r2SCAN predicts that a 2D sheet of ZnBr₂ has a lattice parameter a of 3.752 Å, an average nearest-neighbor distance ⟨dNN⟩ of 2.621 Å, a thickness excluding van der Waals radii of 2.951 Å and a mean Zn–neighbor distance (6 nearest neighbors) of 2.621 Å.